Calculated properties

1. Li2CdTe2 [P21/m], at 0.5 GPa: r2SCAN+rVV10 mh* (harmonic average over directions) 0.439 m0
2. In3Al3P2As4 [P3m1], +1.5% biaxial strain parallel to (0001), zero out-of-plane strain: PBEsol+D3(BJ) mh* (harmonic average over directions) 0.148 m0
3. H6VO3F3 [R3m], at 1.5 GPa: v2-sregTM (remark: doubtful) mh* (harmonic average over directions) 5.712 m0
4. Cs3NaNb4O12 [Im-3m]: AK13 (remark: doubtful) mh* (harmonic average over directions) 1.811 m0
5. anatase titanium(IV) oxide [I4_1/amd], +1.12% shear, axes [001] and [100]: GLLB-SC mh* (harmonic average over directions) 1.843 m0; vs observed: unstrained TiO2 (anatase, I41/amd): hole mass 0.8 m_e
6. rock-salt calcia [Fm-3m], -3.6% biaxial strain parallel to (110), zero out-of-plane strain: rVV10 mh* (harmonic average over directions) 0.846 m0, strain energy per atom 33.97 meV per atom, mean in-plane normal stress in the tension-positive convention -11.68 GPa
7. MgIn2Se2Te2 [C2], -3.6% biaxial strain parallel to (001), zero out-of-plane strain: r2SCAN mh* (harmonic average over directions) 0.270 m0, strain energy per atom 21.73 meV per atom, mean in-plane normal stress in the tension-positive convention -3.230 GPa
8. cesium metaniobate [R3m]: mBEEF (remark: doubtful) mh* (harmonic average over directions) 2.803 m0